Simulation summary

[r2SCAN] intermetallic MnPd6Au in P4/mmm, tetragonal: formation energy = -0.22 eV per atom
[r2SCAN] intermetallic HfZr2Pd9 in P4/mmm, tetragonal: states at the Fermi level = 0.26 per eV per atom
[r2SCAN] FrAm(SO4)2 in P-1, triclinic: nearest neighbours (S–O) = 1.45 Å, nearest neighbours (Am–O) = 2.34 Å, nearest neighbours (Fr–O) = 3.25 Å
[r²SCAN+rVV10] barium silver telluride BaAg2Te2 in P-1, triclinic: electrons per atom (filled shells, Te 5p) = 5.1, band centre from the valence band top (filled shells, Te 5p) = -2.43 eV